Simulation summary

At the DFT-HSE06 level, ZnGaAlS4 in I-4 shows a calculated least direct gap of 4.08 eV and a calculated band gap with spin-orbit coupling of 4.05 eV.